First-principles data

Ni6Pt5Ga [Immm]
functional: r2SCAN
volume per atom: 13 A^3/atom

Zr10Bi3Sb3 [P-62m]
functional: r2SCAN
volume per atom: 23 A^3/atom

AgScTe2 [P-421m]
functional: r2SCAN+rVV10
volume per atom: 26 A^3/atom

(Br3)(AsF6) [P-1]
functional: r2SCAN+rVV10
volume per atom: 19 A^3/atom

Zn(NO3)2 [R-3]
functional: r2SCAN
volume per atom: 11 A^3/atom

CsTl2CuCl5 [I4/mcm]
functional: r2SCAN+rVV10
volume per atom: 28 A^3/atom

LiAcMgPt2 [I-4m2]
functional: r2SCAN
volume per atom: 21 A^3/atom

Sr6Pd2N [P21/c]
functional: r2SCAN
volume per atom: 33 A^3/atom